Simulation summary

CsMn4As3 (space group P4/mmm) / r²SCAN / electron density of states mass 2.0 m_e / effective density of conduction states at 300 K 7.3e+19 per cm³ / distance to the next conduction band of its spin 0.03 eV / hole mass 0.97 m_e / hole density of states mass 2.8 m_e / effective density of valence states at 300 K 1.2e+20 per cm³
triclinic MnHBr4 (space group P-1) / r2SCAN+U+rVV10 / electron density of states mass 5.0 m_e / effective density of conduction states at 300 K 2.8e+20 per cm³ / distance to the next conduction band of its spin 2.63 eV / hole mass 2.3 m_e / hole density of states mass 2.0 m_e / effective density of valence states at 300 K 7.3e+19 per cm³
triclinic bismuth cadmium cobalt oxide Bi2CdCoO6 (space group P1) / r2SCAN+U / electron density of states mass 0.86 m_e / effective density of conduction states at 300 K 2e+19 per cm³ / distance to the next conduction band of its spin 0.39 eV / hole mass 3.8 m_e / hole density of states mass 5.1 m_e / effective density of valence states at 300 K 2.9e+20 per cm³
Eu(HF2)2 (space group Fddd) / r²SCAN / electron density of states mass 0.34 m_e / effective density of conduction states at 300 K 5.1e+18 per cm³ / distance to the next conduction band of its spin 1.58 eV / distance to the conduction bottom of the other spin 0.31 eV / distance to the next valence band of its spin 0.00 eV